First-principles data

DFT (PBE) predicts that PbCdS2 in Pmn21 has an atomic volume of 27 A^3/atom. r2SCAN meta-GGA predicts that SnSiO4 in Cmmm has an atomic volume of 10 A^3/atom.